Simulation summary

reaction Ru(C6H6)(chd)* → Ru(cyclo[CCHCHCHCHCH])(chd)* + H* on Ru(0001) precovered with 1.3 chd per nm², 1.59 nm² cell, chd: 1,3-cyclohexadiene; rev-vdW-DF2 (remark: the search may have missed a lower arrangement of the layer); stretched C-H bond length in the TS geometry (bond breaking): 1.49 Å; abs(ν_imag) at the TS, rigid slab: 747 cm⁻¹; net QTAIM charge on the adsorbate in the transition state: -0.29 e; zero-point energy correction to the forward activation energy: -0.12 eV